{"formula": "gas-phase EI fragmentation GaH2(NH3) + e⁻ → [GaH(NH3)]⁺ + H + 2e⁻", "xc": "CCSD(T)//ωB97X-D3(BJ)", "remark": "not checked against measurements", "thermochemical threshold energy at 0 K [eV]": 9.02}
{"formula": "Br⁻ production by DEA to gas-phase AlBr3 with AlBr2 as the neutral fragment", "xc": "CCSD(T)//ωB97X-D3(BJ)", "remark": "not checked against measurements", "thermochemical threshold energy at 0 K [eV]": 0.93}